Within DFT-r2SCAN, cubic NbPdCu₄ in F4̄3m, cubic is found to have a CIE 1976 lightness of 78, an a* (CIELAB colour) of -1, a CIELAB yellow-blue coordinate b* of 0.00 and a C*ab of 1.

Within DFT-r2SCAN, orthorhombic YbNiSn in Pnma, orthorhombic is found to have a CIE 1976 lightness of 75, an a* (CIELAB colour) of 1, a CIELAB yellow-blue coordinate b* of 4 and a C*ab of 4.

Hf4AuSb in C2/m was studied in DFT-r2SCAN, where its CIE 1976 lightness equals 76, its a* (CIELAB colour) equals 0.00, its CIELAB yellow-blue coordinate b* equals 1 and its C*ab equals 1.

tetragonal NiRhIn₂ in P4/mmm, tetragonal was studied in DFT-r2SCAN, where its CIE 1976 lightness equals 73, its a* (CIELAB colour) equals -1, its CIELAB yellow-blue coordinate b* equals 7 and its C*ab equals 7.

MgFe3Rh4 in Pmmm was studied in DFT-r2SCAN, where its CIE 1976 lightness equals 82, its a* (CIELAB colour) equals 0.00, its CIELAB yellow-blue coordinate b* equals -1 and its C*ab equals 1.

orthorhombic La₂Pt₂In in Cmmm, orthorhombic was studied in DFT-r2SCAN, where its CIE 1976 lightness equals 73, its a* (CIELAB colour) equals 2, its CIELAB yellow-blue coordinate b* equals 3 and its C*ab equals 4.

tetragonal YZrGa in P4/nmm, tetragonal was studied in DFT-r2SCAN, where its CIE 1976 lightness equals 76, its a* (CIELAB colour) equals 3, its CIELAB yellow-blue coordinate b* equals 5 and its C*ab equals 5.

Within DFT-r2SCAN, CuAu5Al4 in Immm is found to have a CIE 1976 lightness of 85, an a* (CIELAB colour) of -1, a CIELAB yellow-blue coordinate b* of 2 and a C*ab of 2.